Computed values

Q: What does HSE06 hybrid DFT give for Ge_{Al}-V_{O} in corundum (alumina) (charge -2, spin 1/2, about C1 symmetry, nucleus: Al with 5 O at 1.78 to 2.19 Å, 2.36 Å from the atom with the most spin)?
A: The quadrupole coupling constant C_Q(²⁷Al) is -13.2 MHz, the nuclear quadrupole coupling asymmetry η is 0.62, the Voronoi spin population of the atom is 0.052 electrons, the s contribution to the site's PAW-sphere spin magnetisation is 0.011 electrons, the p-projected spin magnetization within the atom's PAW sphere is 0.012 electrons and the atomic d spin population ρ_d (PAW sphere) is 0.004 electrons.

Q: What does HSE06 hybrid DFT give for C_{Al} in aluminum nitride (AlN) (charge +2, spin 1/2, about Cs symmetry, nucleus: Al with 4 N at 1.89 to 1.90 Å, 4.61 Å from the atom with the most spin, mean of 2 alike)?
A: The quadrupole coupling constant C_Q(²⁷Al) is 1.65 MHz, the nuclear quadrupole coupling asymmetry η is 0.65, the Voronoi spin population of the atom is 0.004 electrons, the s contribution to the site's PAW-sphere spin magnetisation is 0.001 electrons, the p-projected spin magnetization within the atom's PAW sphere is 0.002 electrons and the atomic d spin population ρ_d (PAW sphere) is 0.001 electrons.